Computed values

According to HSE06, a silver interstitial defect in diamond (carbon) (remark: a lower state may be missing; a further charge may be stable; this method missed its lab check) has a maximum stable charge state, q_max of 1 e and a lowest stable net charge of -1 e.